Calculated properties

[optB88-vdW//rev-vdW-DF2] the reaction SiClI2* → SiClI* + I* on Si-terminated NbSi2(10-12) (remark: not checked against measurements): ΔE_rxn (species adsorbed separately) = -0.43 eV
[optB88-vdW//r2SCAN+rVV10] methylated amorphous SiO2 (a model of SiOCH), with 2.8 Si-CH3 and 1.4 OH per nm², reaction O-[C3H9Si]* + RuCp2 → O-Ru(C5H5)* + [C3H9Si]C5H5 (RuCp2 = bis(cyclopentadienyl)ruthenium) at a full inhibitor layer of (dimethylamino)trimethylsilane (bound by SiMe3(NMe2) + H* → SiC3H9* + C2H7N; 0.7 per nm²), 1.45 nm² cell (remark: not checked against measurements; one patch of a glass that a learned potential made; the slab may have a lower form): energy of the adsorbed products relative to the separated reactants = 2.18 eV, overall reaction energy, separated reactants to separated products = 3.22 eV
[optB88-vdW//rev-vdW-DF2] scission of surface-bound Ru(PF3)5 into surface-bound Ru(PF3)4 and PF3 on Ru(0001) (remark: this method puts whole depositions too far uphill): ΔE_rxn (species adsorbed separately) = -2.67 eV
[r2SCAN+rVV10] adsorbate-free Si0.5Ge0.5(100) with p(2×2) dimer buckling, reaction Si2H6 → SiH3* + SiH3*, simulation cell cross-section 1.22 nm² (remark: not checked against measurements; one random arrangement of the alloy): energy of the adsorbed products relative to the separated reactants = -2.19 eV
[rev-vdW-DF2] the reaction NH2NH* → NH2* + NH* on N-terminated ε-TaN(10-11) (remark: not checked against measurements): ΔE_rxn (species adsorbed separately) = -2.94 eV
[r2SCAN+rVV10] bare TiN(100), reaction Ru(PhEt)(Et-chd) → Ru(PhEt)* + Et-chd* (Ru(PhEt)(Et-chd) = (1-ethyl-1,4-cyclohexadiene)(ethylbenzene)ruthenium) at a full inhibitor layer of bis(dimethylamino)dimethylsilane (bound by SiMe2(NMe2)2 → SiC4H12N* + C2H6N*; 1.1 per nm²), 1.78 nm² cell (remark: not checked against measurements; a spectator ligand has slipped on or left its metal): energy of the adsorbed products relative to the separated reactants = -0.48 eV
[rev-vdW-DF2 on r2SCAN+rVV10 geometries] amorphous Si28B24N54C8H10 cell representing SiBCN with 8 at.% H, reaction B-N + H2O → B-OH + H-N of one molecule with one B-N bond, one typical site, d(B–N) = 1.51 Å, attacked B bound to 2 N + 1 C, leaving N to 1 B + 2 Si, ∠(attacked–leaving–neighbor) = 124°, 140° (remark: the same calculation in r2SCAN+rVV10 missed its lab check on reaction energies; the glass is a bond-switching model; this glass's gap and easiest reactions may be those of defects): ΔrE relative to the infinitely separated molecule and glass, negative if exoergic = -0.25 eV
[RPBE//rev-vdW-DF2] the reaction MoO2Br2* → MoO2Br* + Br* on Si-terminated tetragonal MoSi2(112) (remark: this method puts whole depositions too far uphill; the surface itself rearranges): ΔE_rxn (species adsorbed separately) = -1.37 eV
[RPBE//rev-vdW-DF2] elementary step TiCl4* + AlCl2* → AlCl3* + TiCl3* on the Al-terminated (110) surface of γ-TiAl (remark: this method puts whole depositions too far uphill; may include the slab's own magnetism): ΔE_rxn (species adsorbed separately) = 0.18 eV
[optB88-vdW//r2SCAN+rVV10] amorphous Al2O3 with 7.2 OH per nm², reaction OH* + CF3COOH → O2CCF3* + H2O, 1.11 nm² cell (remark: not checked against measurements; one patch of a glass that a learned potential made; the slab has a lower form): energy of the adsorbed products relative to the separated reactants = -1.29 eV, overall reaction energy, separated reactants to separated products = 0.09 eV, E_des of the gaseous product = 1.39 eV
[RPBE//rev-vdW-DF2] CH2CCH2* + O* → CH2CCH* + OH* on Ir(211) (remark: not checked against measurements): ΔE_rxn (species adsorbed separately) = 0.09 eV
[r2SCAN+rVV10//rev-vdW-DF2] SiHF* decomposition to SiF* + H* on the Si termination of C49-TiSi2(021) in the a < c < b cell setting (remark: not checked against measurements): ΔE_rxn (species adsorbed separately) = -0.52 eV